Computed values

Task: estimate the r2SCAN result for L12 AlCu3.
Answer: density 7.479 g/cm³, mean distance to the nearest neighbour 2.575 Å, lattice constant a 3.642 Å and mean distance from the Cu site to its first shell of neighbours 2.632 Å

Task: estimate the r2SCAN result for Cr2Mo3TiV6 in #71.
Answer: mean distance from Ti to its 8 nearest neighbours 2.669 Å

Task: estimate the HSE06 result for zinc-blende magnesium selenide (+2.25% (111) biaxial strain).
Answer: calculated smallest direct gap 3.344 eV, energy relative to the unstrained cell 7.252 meV/atom and mean in-plane stress, positive in tension 1.966 GPa
Experimentally, unstrained MgSe (zinc blende, F-43m) has a band gap of 4.05 eV (300 K).

Q: What does GAM give for GaLaLi2O4 in #121?
A: The static permittivity is 17.

Q: What does PBEsol give for Fe3Nb2Sn2 in #160?
A: The mean electron mass is 0.35 m_e.

Q: What does PBEsol give for GdSeF in P4/nmm?
A: The elastic constant C33 is 144.9 GPa, the elastic constant C44 is 52.99 GPa, the largest spin moment on one atom is 6.893 μB, the Poisson's ratio (Hill average) is 0.278, the longitudinal speed of sound in a polycrystal is 4.574 km/s and the transverse speed of sound in a polycrystal is 2.538 km/s.

Task: estimate the MGGAC result for chalcopyrite ZnSiP2 in I-42d.
Answer: calculated smallest direct gap 1.946 eV
In experiments on ZnSiP2 (I-42d), the smallest direct gap is 3.03 eV (80 K, thermoreflection).

Task: estimate the PBEsol result for ordered In0.8Al0.2N in #160 (under uniaxial strain of -4.5% in the [1-100] direction, other dimensions fixed) (remark: without LO-TO splitting).
Answer: top optical phonon 774 cm-1